Computed values

In2AuSb2 in P-1 (+0.75% biaxial strain parallel to (001)) was studied in DFT-PBEsol, where its cell parameter a equals 6.550 angstrom, its b equals 6.604 angstrom, its lattice parameter c equals 6.601 angstrom, its ρ equals 8.972 g/cm^3, its avg. NN distance rNN equals 2.860 angstrom and its shortest In–neighbor distance in the first coordination shell equals 2.862 angstrom.
AlGaIn2Sc4N8 in Cm ([010] axis strained uniaxially by +1.5%) was studied in DFT-PBEsol (remark: doubtful), where its electron band mass equals 0.43 m0.
Al8Mn4Lu in I4/mmm was studied in PET-MAD-S 1.6 (machine-learned potential), where its average volume per atom equals 14.1 Å^3/atom.
Within MACE-MPA-0 (machine-learned potential), MgK2O2 in Immm (remark: without LO-TO splitting) is found to have a highest Γ-point phonon frequency of 457 cm-1.
PtLi3Sn4 in P2/m (on the lattice of PtCu3Sn4) was studied in rVV10, where its density of electronic states g(E) within roughly 0.2 eV on either side of the Fermi level equals 0.369 states/eV per atom.
Cu2Co2Si in Ccc2 was studied in DFT-PBE, where its largest atomic spin magnetic moment equals 1.110 μB.
Within r²SCAN+rVV10, WMo in P4/mmm is found to have a mean carrier speed at the Fermi energy of 6.874 10⁵ m/s.
Rb2SiF6 (rubidium hexafluorosilicate) in Fm-3m was studied in HSE06@PBE, where its theoretical band gap equals 9.59 eV.
In2CuLiSe4 in I-4 (-1.2% biaxial strain parallel to (001)) was studied in PET-OMAD-S (machine-learned potential), where its lowest optical phonon frequency at Γ (imaginary shown as negative) equals 54.98 cm-1.
Ag6S2HCl in C2 was studied in HSE06@PBE, where its theoretical band gap equals 1.86 eV.
Within PBE0@PBE, Ta2O5 (tantalum pentoxide) in Cmmm is found to have a theoretical band gap of 4.64 eV. As measured, Ta2O5 (phase not stated) has a band gap of 4.0 eV (approximate).
GaNbO4 (gallium niobate) in Cmmm (+1% biaxial strain parallel to (001)) was studied in HSE06@PBE, where its theoretical band gap equals 3.45 eV.